Computed values

We ran PBEsol+D3 on BaCa3O4 in Pm-3m and found that its VRH shear modulus G is 64.11 GPa, its polycrystalline Young's modulus (Hill) is 159.6 GPa, its elastic stiffness coefficient c11 is 207.6 GPa, its elastic stiffness coefficient c12 is 52.32 GPa and its elastic stiffness coefficient c44 is 56.40 GPa.